Simulation summary

## amorphous indium zinc oxide with an atomic In:Zn ratio of 1:2, H atom (neighbours Zn at 1.65 Å (which has 3 O), In at 1.86 Å (4 O); nearest O at 2.59 and 2.60 Å) at interstitial H (charge -1; as H on metal; nearest metals Zn at 1.6 Å, In at 1.9 Å, Zn at 2.7 Å, Zn at 2.8 Å and Zn at 2.8 Å)
LAK on r2SCAN geometries results
remark: such values missed their lab check, which had only other elements; a learned potential made the glass; the structure isn't a minimum in HSE06; usually not the lowest form at this charge
²H quadrupole coupling C_Q (eQV_zz/h): 0.055 MHz
asymmetry ηQ of the quadrupole coupling tensor: 0.65

## the reaction Rh(cod)(Cp)* → Rh(cyclo[CH2CH2CHCHCH2CHCHCH])(Cp)* + H* on Rh(111) precovered with 3.8 NH per nm², 1.57 nm² cell, cod: 1,5-cyclooctadiene
harmonic transition-state theory on optB88-vdW//rev-vdW-DF2 results
remark: the same calculation in rev-vdW-DF2 missed its lab check on clean surfaces' barriers; may be too fast, as any rise to the separated fragments isn't counted
log₁₀ of the forward rate constant kf (s⁻¹) at 200 °C: 6.7
log₁₀ of the forward rate constant kf (s⁻¹) at 300 °C: 7.9
log₁₀ of the forward rate constant kf (s⁻¹) at 400 °C: 8.7

## amorphous indium gallium oxide with an atomic In:Ga ratio of 1:5, Ga atom (bonded to 5 O at 1.82 to 2.18 Å), quenched structure 2, no defects
LAK on r2SCAN geometries results
remark: such values missed their lab check; a learned potential made the glass; the sign means little, as η is near 1
⁷¹Ga quadrupolar coupling constant C_Q: 21.4 MHz

## amorphous In-Ga-Zn oxide (In:Ga:Zn = 2:1:2), O atom (bonded to 2 In, 1 Ga and 1 Zn at 1.88 to 2.29 Å), defect-free, quenched sample 4
r2SCAN with semicore states results
remark: such values missed their lab check; a learned potential made the glass
oxygen-17 quadrupolar coupling C_Q: 2.33 MHz

## amorphous form of InGaZnO4, O atom (neighbours Ga at 1.89 Å (which has 6 O), In at 2.11 Å (5 O), In at 2.26 Å (4 O); 2.88 Å from the defect) at an O vacancy (charge 0; the missing O was bonded to 2 In and 1 Ga; nearest metals Ga at 1.7 Å, In at 1.9 Å, In at 2.7 Å, In at 3.5 Å and In at 3.6 Å), 1 eV smearing, energy calibration from the experimental ZnO peak position
r2SCAN with half a core hole results
remark: not checked against measurements; a learned potential made the glass
σ_peak (O K-edge absorption, 1st of 4 peaks): 0.51 Mb
O K-edge absorption cross section at the 2nd of 4 peaks: 1.14 Mb
O K-edge XANES peak cross-section (peak 3 of 4): 0.87 Mb
O K-edge absorption cross section at the 4th of 4 peaks: 0.87 Mb

## the first intermediate in the aqueous cleavage of the Si-O bond of SiF3-OB(OH)3⁻ (a cluster model of borosilicate glass) by HF with H3O⁺, 3 further explicit waters, etchant at 1 mol/L, its parts already together, associative path; at this point: adduct
ωB97M-V/SMD//B3LYP-D4 results
WBI(Si–O_leaving): 0.72
net atomic charge of the silicon centre from intrinsic atomic orbitals: 2.04 e
IAO atomic charge on the departing O atom: -0.90 e

## ruthenium in P63/mmc, free-standing (0001) slab, 1.71 nm thick,, 8 atomic planes, ordered array of 7.9 N adatoms per nm² on the upper surface, at 300 K, current flow in the [11-20] direction, resolved by projecting onto atom-centered spheres
DFT-r2SCAN results
relative contribution of atomic layer 6 from the top to the ballistic conductance: 11.9 %
relative contribution of atomic layer 7 from the top to the ballistic conductance: 11.4 %
relative contribution of atomic layer 8 from the top to the ballistic conductance: 16.5 %

## amorphous SiO2 with 4.1 OH/nm², reaction O-H* + HfCp(NMe2)3 → O-Hf(C5H5)(NMe2)2* + HNMe2 (HfCp(NMe2)3 = (cyclopentadienyl)tris(dimethylamido)hafnium) at a full inhibitor layer of butanoic acid (bound by nPrCOOH + OH* → C4H7O2* + H2O; 3.4 per nm²), less one molecule per cell,, A = 1.45 nm² per cell
optB88-vdW//r2SCAN+rVV10 results
remark: not checked against measurements; one patch of a glass that a learned potential made; the separated products may be too high; the slab has a lower form
reaction energy from the separated reactants to the separated products: -1.94 eV

## otherwise hydrogen-terminated Si(111) surface, reaction SiH3CH3(g) → SiH3* + CH3* (dissociative adsorption) at two neighbouring top atoms (bare Si and bare Si), A = 1.15 nm² per surface cell
r2SCAN+rVV10 results
d(Si–Si) at the TS (bond formed): 3.18 Å
R(C-Si) in the transition-state geometry, new bond: 2.05 Å
R(Si-C) in the transition-state geometry, bond broken: 2.15 Å
lower bound on ν_imag at the transition state: 370 cm-1

## gas-phase reaction Ir(EtCp)(chd) → Ir(chd) + EtCp, chd: 1,3-cyclohexadiene
a collision-limit estimate on ωB97M(2)//PBE0-D3(BJ) results
remark: not checked against measurements
upper-bound log10 k(p→∞) at 200 °C, with k in s⁻¹: -40.5
upper-bound log10 k(p→∞) at 300 °C, with k in s⁻¹: -29.7
upper-bound log10 k(p→∞) at 400 °C, with k in s⁻¹: -22.1

## 4H-silicon carbide in P63mc, C-site vacancy paired with As on the Si site (V_C–As_Si), 4H polytype, charge +2, spin 1/2, on the hexagonal site of C and the hexagonal site of Si, about C3v symmetry, nucleus: C with 4 Si at 1.84 to 1.91 Å, 4.74 Å from the atom with the most spin, mean of 3 alike
DD-PBE0 on HSE06 geometries results
A_iso(¹³C): 8.89 MHz
b(¹³C) (where A∥ = a + 2b): 3.23 MHz
spin density integrated over the atom's Voronoi cell: 0.032 electrons

## O vacancy in the near-interface region of SiO2 on polar-face 4H-SiC, 2.6 Å inside the amorphous SiO2 layer from interface 1, which it forms with the Si face ((0001)) of 4H-SiC, at a site with 2 bonds to Si
DFT-HSE06 results
remark: one site in one model; the carrier is trapped on other atoms nearby
net magnetic moment (spin only) in charge state +1: 1 μB
R_min(Si-Si) across the vacancy (charge +1): 2.41 Å
largest Hirshfeld atomic magnetic moment, on C, in charge state +1: 0.64 μB

## SiH3Me adsorbed on hydroxylated α-Al2O3(0001), with 15.3 bridging OH per nm², 0.73 intact molecules per nm²
HSE06-D3//r2SCAN+rVV10 results
remark: not checked against measurements
energy of adsorption, negative when adsorption is favorable: -0.45 eV

## interstitial hydrogen in amorphous indium zinc oxide (In:Zn = 1:1), N = 162 atoms, sample 7, EF − E_CBM = 0, with respect to ½H2
HISS results
remark: a learned potential made the glass; not checked against measurements
ΔEf of the most stable configuration among the sites, q = +1: -1.11 eV
most-stable-site formation energy (charge -1, only hydridic H counted at -1): 0.48 eV

## amorphous phase of In-Ga-Zn-O with 5:1:3 cation stoichiometry, O atom (bonded to 1 In, 1 Ga and 2 Zn; 2.66 Å from the defect) at an O vacancy holding one H (charge +1; as H on metal; the missing O was bonded to 2 In, 1 Ga and 1 Zn; nearest metals Ga at 2.0 Å, In at 2.3 Å, In at 2.5 Å, Zn at 2.5 Å and In at 3.4 Å)
LAK on r2SCAN geometries results
remark: such values missed their lab check; a learned potential made the glass
oxygen-17 quadrupolar coupling C_Q: -2.44 MHz

## molybdenum in Im-3m, substitutional In atom (In_Mo)
PBEsol + defect scattering theory results
dilute-limit defect resistivity per at.%: 5.94 μΩ cm per at.%

## gaseous HfCl(OMe)2⁺, singlet, cation of: chlorodimethoxohafnium
ωB97X-D3(BJ) results
d(Hf–Cl): 2.302 Å
distance from the hafnium centre to a ligand oxygen atom: 1.854 Å
bond angle ∠(Cl–Hf–O): 112 degrees
O–Hf–O angle: 112 degrees

## dysprosia in Ia-3, La on the Dy site (La_Dy), 8a site, CN = 6 (O), d_avg = 2.28 Å
DD-RSH-CAM results
remark: this charge state isn't settled
shortest La–O bond length, q = -1: 2.37 Å
off-center displacement of La (charge state -1): 0.14 Å

## decomposition of adsorbed Co(CO)(NO) to adsorbed Co(CO) and adsorbed NO on Co/Si-terminated CoSi(100)
harmonic transition-state theory on RPBE//rev-vdW-DF2 results
remark: an earlier saddle may be higher
log₁₀ of the forward rate constant kf (s⁻¹) at 200 °C: 4.9
log₁₀ of the forward rate constant kf (s⁻¹) at 300 °C: 6.3
log₁₀ of the forward rate constant kf (s⁻¹) at 400 °C: 7.3
lg(k_rev/s⁻¹) at 300 °C, site-normalised, unit coverages: 9.5

## the 180° domain wall on (010) in polar orthorhombic (Pca21) Hf0.5Zr0.5O2, with the tetragonal pattern kept and the polar layers in register, cations ordered in planes that alternate along c, at -3% biaxial strain across the polar axis
LDA on r2SCAN+rVV10 geometries results
remark: not checked against measurements
domain wall energy: 381.3 mJ/m²
barrier for rigid one-step wall motion, O staying in its cation tetrahedron: 79.5 mJ/m²

## [Fe(C2H5O7P2)(OH)(H2O)3]⁻ in aqueous solution, octahedral, sextet, ligand bound by 2 phosphoryl O, protonated at alcohol O and phosphoryl O; ligand, in any protonation state: 1-hydroxyethane-1,1-diphosphonate
B3LYP-D4/C-PCM with 12 explicit outer waters results
average Fe–O bond distance for coordinated phosphoryl groups: 1.970 Å
mean Fe–O(hydroxido) bond length: 1.905 Å
mean iron–oxygen distance for inner-sphere water ligands: 2.162 Å
no. of H-bonds donated to outer H₂O: 5
number of hydrogen bonds accepted from outer-sphere water molecules: 11

## Ti at the Cu(111)/TaN(0001) coincidence interface with Ta-terminated WC-type TaN, lowest-energy interstitial position, area per solute 0.66 nm², commensurate at 4:3 surface cells, twist angle of 30°, in-plane strains of -0.6% and -0.6% in TaN
DFT-r2SCAN results
remark: not checked against measurements; an idealized interface, with no sites tried inside the TaN
solute binding energy relative to a substitutional site in bulk Cu, negative if bound: 1.02 eV

## amorphous CaMgSi2O6 with one added Li atom, charge +1, Fermi level at the gap centre, ⟨lowest-energy site⟩ averaged over the simulation cells
r2SCAN+rVV10 on r2SCAN geometries results
remark: not checked against measurements; a learned potential made the glass
solution energy relative to bulk Li: -2.17 eV
dissolution energy with respect to a free Li atom: -3.79 eV

## titanium monosilicide in Pnma, hydrogen trapped by the titanium vacancy, 3 Ti and 4 Si around the hydrogen atom
DFT-r2SCAN results
remark: rough, from a coarse k-mesh
V_rel: -1.1 Å3

## In-site Ti with added H close to the a-HfO2/a-In2O3 interface, 3.0 Å from interface 1 on the amorphous In2O3 side
HISS results
remark: one site in one model; not checked against measurements
passivation energy with respect to molecular H2 for EF at midgap of amorphous In2O3 (exothermic < 0): -2.20 eV

## β-Si3N4 in P63/m, Ce on Si's site
DD-RSH-CAM results
remark: not checked against measurements
emission linewidth at 300 K for hole capture by the -1 charge state: 0.71 eV

## non-polar orthorhombic (Pbcn) HfO2 with Ce on 12.5% of the cation sites, with the dopants filling adjacent cation planes in turn, normal to the polar phase's c axis, variable-cell relaxation to zero stress, Hf28Ce4O64 supercell
r2SCAN+rVV10 results
cell volume normalised by the number of cation sites: 36.98 Å3

## Ge–Ge bond rupture on HF2⁻ attack in aqueous medium (germanium represented by the cluster Ge(GeH3)2F–GeH3), 3 added explicit waters, c(etchant) = 1 mol/L, along the associative path
PBE0-D3(BJ)/SMD//B3LYP-D4 results
remark: this method missed its lab check; in ωB97M-V/SMD it lies below a neighboring minimum, so is no barrier from that side
Gibbs energy of the second transition state relative to the separated reactants (Ge-F forms, Ge-Ge breaks and H transfer, 25 °C): 134.6 kJ/mol
ΔG(separated reactants → H-transfer TS3) at 25 °C: 134.5 kJ mol⁻¹

## gaseous Mg(iPr)Cl, name: chloro(isopropyl)magnesium
B2GP-PLYP-D3(BJ)//ωB97X-D3(BJ) results
remark: not checked against measurements
IE_v: 8.72 eV
IE_ad: 7.99 eV
electron affinity (adiabatic): 0.58 eV
VDE (anion): 1.13 eV

## gaseous IrHCl3, name: trichlorohydridoiridium
ωB97M-V//ωB97X-D3(BJ) results
remark: spin-contaminated
energy of the relaxed cation relative to the cation at the neutral geometry: -0.55 eV

## low-k organosilicate glass (SiCOH) with a 1:1 CH3:Si ratio (Si22C22O33H66 supercell), reaction Si-O + NH3 → Si-NH2 + H-O of one molecule with one Si-O bond, for cleavage of one 1.65 Å bond chosen for its low transition- and final-state energies, with attack on Si bound to 3 O and 1 C, the leaving O bridging 2 Si at 128°
r2SCAN+rVV10 results
remark: barely checked against measurements; the glass is a bond-switching model; probably about 0.2 eV too low, to judge by coupled cluster on molecules
ΔE‡ (relative to the separated gas molecule and glass): 0.93 eV
barrier to reaction from the molecule's energetically most favourable state beside the bond: 1.20 eV

## polar orthorhombic (Pca21) Hf0.25Zr0.75O2 with Ba on 6.25% of the cation sites and compensating vacancies on 3.12% of the O sites, stress-free, one quasi-random Zr23Hf7Ba2O62 cell
DFT-HSE06 results
remark: not checked against measurements
isotropic aggregate bulk modulus, (KV + KR)/2: 174 GPa
Hill-averaged shear modulus: 91 GPa